Crystal  Space group  Case  Theory  Remark  Result
the gas-phase reaction P(nPr)3 → P(nPr)2 + nPr  -  -  r2SCAN-D4//PBE0-D3(BJ)  -  bond strength as the dissociation enthalpy at T = 298 K 266.9 kJ mol⁻¹
amorphous InGaZnO4 with 6.9 OH groups/nm²  -  C atom (in C2H6Si; bonded to 3 H and Si; C-Si 1.86 Å) of the adsorbed product of the step O-H* + O-SiMe2(NMe2)* → (O)2SiMe2* + HNMe2 (earlier: SiMe2(NMe2)2 binds at O-H and loses NMe2 as HNMe2), coverage 0.86 per nm²  PBEsol ΔSCF on r2SCAN+rVV10 geometries  not checked against measurements; one small patch, and a learned potential made the glass; the surface is metastable, as it has a lower form; the product may have lower forms  carbon 1s core-level shift (CLS) vs. the C atom with 3 H and one Si as nearest neighbours in the free SiMe2(NMe2)2 molecule -0.83 eV
bare Mo(110)  -  reaction [C4H7O]* + Ru(EtCp)2 → EtCp* + [C4H7O]Ru(EtCp)* (Ru(EtCp)2 = bis(ethylcyclopentadienyl)ruthenium) at a full inhibitor layer of butanal (bound by butanal → C4H7O* + ½ H2; 5.9 per nm²), less one molecule per cell,, 1.54 nm² cell  r2SCAN+rVV10  not checked against measurements; from a constrained structure, not a true saddle  ΔETS (vs. separated reactants) 5.56 eV; activation barrier relative to the adsorbed state 6.26 eV
Si(110) surface with its remaining dangling bonds terminated by H  -  reaction SiH3* → SiH* + H2(g) (elimination from an adsorbed fragment; the group's H leaves with one of its own H atoms) at two bonded surface atoms (Ge-SiH3 and Ge-H), 1.25 nm² cell  transition-state theory on rev-vdW-DF2//r2SCAN+rVV10  not checked against measurements  log10 of the rate coefficient for crossing the barrier, in s⁻¹, at 400 °C -1.1; log10 of the rate coefficient for crossing the barrier, in s⁻¹, at 600 °C 2.2; log10 of the rate coefficient for crossing the barrier, in s⁻¹, at 800 °C 4.4; log10 of the rate coefficient for crossing the barrier, in s⁻¹, at 1000 °C 5.8
clean (110) facet of W  -  reaction Hf(NMe2)4 → C8H23HfN4* + H* (by C-H scission; Hf(NMe2)4 = tetrakis(dimethylamido)hafnium) at a full inhibitor layer of methanesulfonic acid (bound by MeSO3H → CH3SO3* + ½ H2; 6.1 per nm²), less one molecule per cell,, 1.48 nm² cell, gas at 10 Pa  transition-state theory on optB88-vdW//r2SCAN+rVV10  not checked against measurements; a lower path may exist; a product has no bond to the surface, and might desorb; an unconfirmed saddle; assumes that the H is carried off; its electronic state is in doubt; the inhibitors move aside, over an unknown barrier; with estimated vibrations  log10(net TOF / s⁻¹) at 150 °C, without competing reactions -14.2; log10(net TOF / s⁻¹) at 250 °C, without competing reactions -12.8; log10(net TOF / s⁻¹) at 350 °C, without competing reactions -11.8
ligand exchange between TiF4 and SiH3N(CH3)2 to give Ti(N(CH3)2)F3 and SiH3F in the gas phase  -  -  transition-state theory with Eckart tunneling on PW6B95-D3(BJ)//ωB97X-D3(BJ)  not checked against measurements; overstated, as the saddle lies below the reactants  log10 of the high-pressure-limit rate constant (cm³ molecule⁻¹ s⁻¹) at 100 °C -15.7; log10 of the high-pressure-limit rate constant (cm³ molecule⁻¹ s⁻¹) at 200 °C -15.6; log10 of the high-pressure-limit rate constant (cm³ molecule⁻¹ s⁻¹) at 300 °C -15.5; log10 of the high-pressure-limit rate constant (cm³ molecule⁻¹ s⁻¹) at 400 °C -15.4
anatase TiO2  -  (100) film at +3% biaxial strain, space group Imma, the ideal anatase cell's axes  GGA-PBEsol  the same calculation in PBEsol on the r2SCAN+rVV10 structure missed its lab check  optical relative permittivity parallel to a 7.12; high-frequency relative permittivity ε∞ in the b direction 6.46; cc component of the high-frequency dielectric tensor ε∞ 6.20
interstitial O in a stack of monoclinic HfO2(010) between W(110) electrodes with 5.6 more O per nm²  -  1.5 Å from the electrode's outer plane at interface 1, 9.4×10¹³ per cm²  GGA-PBEsol  one site in one model; only its sign was checked against measurements  change in electron barrier height, ΔΦB,n (positive = higher EWF) 0.02 eV
alpha-quartz SiO2  P3_221, no. 154  C dopant on an O site adjacent to a C dopant on a Si site (C(O)–C(Si)), charge +2, C1 symmetry, atom: one of the defect's two C, with 2 O and 1 C as neighbours  r²SCAN  -  Einstein frequency along the stiffest axis (all other atoms fixed) 1352 cm^-1; Einstein wavenumber along the intermediate principal axis (all other atoms fixed) 1165 cm^-1; lowest principal Einstein frequency of the atom with the rest of the lattice held fixed 695 cm^-1
gaseous NH2NHCH2  -  -  ωB97M-V//ωB97X-D3(BJ)  not checked against measurements  adiabatic ionisation energy 5.96 eV
neutral He atom interacting with a neutral Li atom in vacuum  -  lowest electronic state found, relative to the separate atoms  scalar-relativistic CCSD(T)  not checked against measurements  interaction energy ΔE_int at 0.05 Å 1367.0 eV; interaction energy ΔE_int at 0.07 Å 891.1 eV; interaction energy ΔE_int at 0.1 Å 548.3 eV; interaction energy ΔE_int at 0.125 Å 397.6 eV; interaction energy ΔE_int at 0.15 Å 303.0 eV; interaction energy ΔE_int at 0.2 Å 195.2 eV
a free-standing (10-10) film of 8 cation layers cut from wurtzite (P63mc) ZnO  -  bare  r2SCAN+rVV10  the same calculation in HSE06 missed its lab check; the k-mesh can miss a band edge  depth of the bulk valence band maximum below the average of the two surface vacuum levels 6.26 eV
B2 MgRh  -  r2SCAN structure  LAK + Boltzmann transport with a constant mean free path  not checked against measurements  relative resistivity change in a transverse magnetic field (orbital effect, averaged over three axes, B times mean free path of 100 T nm) 0.35 %; relative resistivity change in a transverse magnetic field (orbital effect, averaged over three axes, B times mean free path of 1000 T nm) 17 %; longitudinal orbital MR ratio [ρ(B) − ρ(0)]/ρ(0) at Bℓ = 100 T nm, three-axis mean 0.060 %; longitudinal orbital MR ratio [ρ(B) − ρ(0)]/ρ(0) at Bℓ = 1000 T nm, three-axis mean 2.1 %
oxygen atom transfer between Ni(CO)3 and N2O to give NiO(CO)3 and N2 in the gas phase  -  -  CCSD(T)//ωB97X-D3(BJ)  the same calculation in ωB97M-V missed its lab check on transition metals' reaction enthalpies; a large T1 diagnostic; a species has a lower, rearranged form  ΔH of reaction at 298 K -63.5 kJ mol⁻¹
interstitial O at the asymmetric 61.9° grain boundary (1 -5 5)/(-7 -1 1) (Σ17) in fluorite CoSi2  -  site ranked 1 of 77 from the most stable by a learned potential, 0.99 solute atoms per nm²  PBEsol + Landauer transport  the same calculation in r2SCAN missed its lab check on pure metals' clean boundaries; may depend on the cell's size; may not be converged  added area-specific resistance vs. the undoped boundary 0.060 fΩ m²; specific resistance 2.92 fΩ m²; mean electron reflection probability for incidence from the (1 -5 5) grain 70.2 %; mean electron reflection probability for incidence from the (-7 -1 1) grain 70.0 %; areal Landauer conductance 0.2400 ×10¹⁵ S/m²
θ-Al2O3  C2/m  vacancy of Al, in its lowest form at each charge  DD-r2SCAN  not checked against measurements  V_rel (q = -1, EF = VBM) -2.7 Å3; relaxation volume in charge state -1 with the Fermi level at the conduction band minimum -9.9 Å3
SiH(CH3)3(ads) → SiH(CH3)2(ads) + CH3(ads) on Ir(111)  -  -  rev-vdW-DF2  this method missed its lab check; it probably has a faster way to split  intrinsic activation energy of the surface step, from the adsorbed reactant 0.99 eV; ETS − E(gas-phase reactant) 0.55 eV
gaseous NbH2  -  name: niobium dihydride  B2GP-PLYP-D3(BJ)//ωB97X-D3(BJ)  not checked against measurements; not a one-electron transition, so may not be a spectrum's first strong band  ionization energy without geometry relaxation 7.55 eV
Cu  Fm-3m, no. 225  under a constant hydrostatic tension of 2 GPa, in tension along [100], other stresses relaxed, stress and strain counted from the hydrostatic state  r²SCAN  past the first instability in r2SCAN  interatomic distance for the most elongated Cu–Cu neighbor pair under 25.6% tensile strain 2.820 Å; interatomic distance for the most elongated Cu–Cu neighbor pair under 26.2% tensile strain 2.829 Å; interatomic distance for the most elongated Cu–Cu neighbor pair under 27.5% tensile strain 2.846 Å; interatomic distance for the most elongated Cu–Cu neighbor pair under 30% tensile strain 2.880 Å; interatomic distance for the most elongated Cu–Cu neighbor pair under 32.5% tensile strain 2.915 Å; interatomic distance for the most elongated Cu–Cu neighbor pair under 35% tensile strain 2.951 Å
diamond cubic Si  Fd-3m  interstitial Li, charge +1, no free-carrier scattering  r2SCAN + T-matrix and Boltzmann transport  this method missed its lab check on dopants that give free carriers  defect density required to reduce the lattice thermal conductivity by 10% at 300 K 4.9e+19 cm^-3
non-crystalline In-Zn oxide of metal composition In:Zn = 1:1  -  O atom (bonded to 1 In and 2 Zn; 3.86 Å from the defect) at interstitial H (charge -1; as H on metal; nearest metals Zn at 1.7 Å, Zn at 1.8 Å, In at 2.2 Å, Zn at 3.3 Å and Zn at 3.3 Å)  r²SCAN  not checked against measurements; a learned potential made the glass; usually not the lowest form at this charge; includes a lasting rearrangement of the glass; without the cell's charged background, about 0.2 eV higher per unit of positive charge; with the core hole its sign may differ  initial-state O 1s core-level binding energy shift relative to the O average in the defect-free film -0.29 eV; O 1s BE shift (initial state only, same atom, defective minus pristine) -0.12 eV
the reaction CH2C(CH2)CHO* → CH2C(CH2)CO* + H* on Ru(10-11)  -  -  RPBE//rev-vdW-DF2  not checked against measurements  ΔE_rxn (species adsorbed separately) -0.15 eV
gas-phase reaction e + GeCl(NH2)2 → NH2⁺ + GeCl(NH2) + 2e  -  -  PBE0-D3(BJ)//ωB97X-D3(BJ)  not checked against measurements  thermochemical threshold Eth(0 K) 12.57 eV
capacitor at V = 0 (film: wurtzite Zn0.67Mg0.33O (0001), both electrodes: NbN (111) with N termination)  -  8 cation planes thick, ordered alloy with zigzag chains of the rarer cation, rock-salt NbN strained to fit the film, abrupt single-domain model, planes counted from the interface that the polarization points away from  r2SCAN+rVV10  not checked against measurements; an electrode reconstructed  average atoms-in-molecules (AIM) charge per cation in cation layer 7 1.41 e; average atoms-in-molecules (AIM) charge per cation in cation layer 8 1.40 e